Computed values

formula, space group, method, result
HfLa2CaAs4, P2/m, r²SCAN+rVV10, "per-atom electron population of the occupied As(4p) states 4.0; arsenic 4p band centre (filled states only, Fermi level at zero) -1.99 eV"
AlSb (aluminum antimonide), P4_2/mnm, r²SCAN+rVV10, absolute value of eQV_zz/h at the antimony nucleus 12.0 MHz; Sb NQR frequency ν_NQR (highest line) 3.58 MHz